Simulation summary

PBEsol gives the band of the Hf-O stretch of OH bonded to two Hf (mixed with the antisymmetric Hf-O stretch of O bonded to three Hf and Mo; one mode per cell) at the reacting site after the step O-H* + MoF6 → O-MoF5* + HF on hydroxylated (-111) surface of monoclinic HfO2 with 2.3 terminal OH/nm² and 2.3 bridging OH/nm² (in-plane cell area of 1.3 nm²) (remark: not checked against measurements; other bonds also changed, which the equation doesn't show; the product may have lower forms; less sure, as it couples to atoms that were held; rough, from few k-points) an IR intensity per cell summed over both in-plane directions of 100 km/mol.

PBEsol predicts that the band of the skeletal bend at CH bonded to two C and Hf (mixed with the bend of CH bonded to two C and Hf; skeletal bend at Hf bonded to 11 C and O; the higher in wavenumber of 2 such; 4 modes per cell) at the reacting site after the step O-H* + HfCp2Me2 → O-Hf(C5H5)2Me* + CH4 on Q³ α-cristobalite SiO2(101) surface (4.9 SiOH nm⁻²) (in-plane cell area of 1.6 nm²) (remark: not checked against measurements; the product may have lower forms) has an IIR per cell (E ⊥ surface) of 1.9 km/mol.